According to PET-OMat-S (machine-learned potential), a neutral Ga monovacancy (VGa) in CaIn6Ga intermetallic (P4/mmm, #123) (32-atom cell, chemical potentials of the pure elements) has an E_f of 0.25 eV.
At the HISS level, ordered Rb0.5Li0.5Cl (P4/nmm, #129) (remark: doubtful: the cell is unstable against strain in DFT) shows a second-order elastic constant C11 of 26.95 GPa, a second-order elastic constant C12 of 34.21 GPa, a second-order elastic constant C13 of 5.91 GPa, a second-order elastic constant C33 of 38.29 GPa and a second-order elastic constant C44 of 6.52 GPa.